First-principles data

ωB97M-V/SMD//B3LYP-D4 gives INT1 of neutral hydrolysis of the Si-N bond in the Si₃N₄ cluster model SiF3-NHSi(OH)3 in water (3 further explicit waters, in pure water, associative path; at this point: adduct) a WBI(Si–N_leaving) of 0.76, a q<sub>IAO</sub>(central Si) of 1.99 e, a net atomic charge of the leaving N from IAO population analysis of -1.22 e and a Wiberg bond order of the new Si–O bond of 0.56. ωB97M-V/SMD//B3LYP-D4 gives the first saddle point along the path for aqueous-phase Si–N cleavage by H<sub>2</sub>PO<sub>4</sub>⁻ in a Si(NHSiH<sub>3</sub>)(NH<sub>2</sub>)<sub>2</sub>–NHSiH<sub>3</sub> cluster representing silicon nitride (3 further explicit waters, etchant at 1 mol/L, associative path; at this point: Si-O forms) a WBI(Si–N_leaving) of 0.75, a q<sub>IAO</sub>(central Si) of 1.73 e, a net atomic charge of the leaving N from IAO population analysis of -1.19 e and a Si-O Wiberg bond order (forming bond) of 0.17. ωB97M-V/SMD//B3LYP-D4 gives the second intermediate in the aqueous cleavage of the Si-N bond of Si(NH2)F2-N(SiH3)2 (a cluster model of silicon nitride) by F⁻ with NH4⁺ (3 further explicit waters, etchant at 1 mol/L, its parts already together, associative path; at this point: adduct) a WBI(Si–N_leaving) of 0.76, a q<sub>IAO</sub>(central Si) of 1.96 e and a net atomic charge of the leaving N from IAO population analysis of -1.32 e. ωB97M-V/SMD//B3LYP-D4 gives the second intermediate in the aqueous cleavage of the Si-N bond of Si(OH)3-NH2 (a cluster model of silicon nitride) by HF2⁻ (1 further explicit water, etchant at 1 mol/L, associative path; at this point: adduct) a WBI(Si–N_leaving) of 0.41, a q<sub>IAO</sub>(central Si) of 1.90 e, a net atomic charge of the leaving N from IAO population analysis of -0.77 e and a Wiberg bond order of the new Si–F bond of 0.49. ωB97M-V/SMD//B3LYP-D4 gives the third transition state in the aqueous cleavage of the Si-N bond of Si(NH2)2F-NHSiH3 (a cluster model of silicon nitride) by HF2⁻ with NH4⁺ (3 further explicit waters, etchant at 1 mol/L, its parts already together, associative path; at this point: Si-O forms) a WBI(Si–N_leaving) of 0.77, a q<sub>IAO</sub>(central Si) of 1.89 e, a net atomic charge of the leaving N from IAO population analysis of -1.20 e and a Si-O Wiberg bond order (forming bond) of 0.09. ωB97M-V/SMD//B3LYP-D4 gives the first intermediate in the aqueous cleavage of the Si-N bond of Si(NH2)2-NH in the ring Si(NH2)2NH(SiH2NH)3 (a cluster model of silicon nitride) by HF with H3O⁺ (3 further explicit waters, etchant at 1 mol/L, its parts already together, associative path; at this point: adduct) a WBI(Si–N_leaving) of 0.81, a q<sub>IAO</sub>(central Si) of 1.73 e, a net atomic charge of the leaving N from IAO population analysis of -1.17 e and a Wiberg bond order of the new Si–O bond of 0.44. ωB97M-V/SMD//B3LYP-D4 gives the first intermediate in the aqueous cleavage of the Si-N bond of Si(OH)F2-NHSiH3 (a cluster model of silicon nitride) by HF with H3PO4 (3 further explicit waters, etchant at 1 mol/L, its parts already together, associative path; at this point: adduct) a WBI(Si–N_leaving) of 0.69, a q<sub>IAO</sub>(central Si) of 1.96 e and a net atomic charge of the leaving N from IAO population analysis of -1.16 e. ωB97M-V/SMD//B3LYP-D4 predicts that TS2 for Si–N bond cleavage in Si(NH<sub>2</sub>)<sub>3</sub>–NH<sub>2</sub> (silicon nitride cluster model) by OH⁻ in water (4 further explicit waters, etchant at 1 mol/L, associative path; at this point: H transfer) has a WBI(Si–N_leaving) of 0.52, a q<sub>IAO</sub>(central Si) of 1.70 e and a net atomic charge of the leaving N from IAO population analysis of -0.90 e. ωB97M-V/SMD//B3LYP-D4 gives the second transition state in the aqueous cleavage of the Si-N bond of SiF3-NHSi(OH)3 (a cluster model of silicon nitride) by acid hydrolysis with H3O⁺ (3 further explicit waters, etchant at 1 mol/L, associative path; at this point: H transfer) a WBI(Si–N_leaving) of 0.76, a q<sub>IAO</sub>(central Si) of 1.99 e and a net atomic charge of the leaving N from IAO population analysis of -1.22 e. ωB97M-V/SMD//B3LYP-D4 predicts that the fourth transition state in the aqueous cleavage of the Si-N bond of Si(NH2)F2-N(SiH3)2 (a cluster model of silicon nitride) by HF with HCl (3 further explicit waters, etchant at 1 mol/L, its parts already together, associative path; at this point: H transfer) has a WBI(Si–N_leaving) of 0.43, a q<sub>IAO</sub>(central Si) of 1.91 e and a net atomic charge of the leaving N from IAO population analysis of -1.10 e. ωB97M-V/SMD//B3LYP-D4 predicts that the fourth intermediate in the aqueous cleavage of the Si-N bond of SiF2-NH in the ring SiF2NH(SiH2NH) (a cluster model of silicon nitride) by H3PO4 (3 further explicit waters, etchant at 1 mol/L, associative path; at this point: adduct) has a WBI(Si–N_leaving) of 0.40, a q<sub>IAO</sub>(central Si) of 1.88 e and a net atomic charge of the leaving N from IAO population analysis of -0.96 e. ωB97M-V/SMD//B3LYP-D4 gives the fourth transition state in the aqueous cleavage of the Si-N bond of Si(OH)3-NHSiH3 (a cluster model of silicon nitride) by F⁻ (2 further explicit waters, etchant at 1 mol/L, associative path; at this point: Si-N breaks) a WBI(Si–N_leaving) of 0.20, a q<sub>IAO</sub>(central Si) of 1.88 e and a net atomic charge of the leaving N from IAO population analysis of -0.97 e.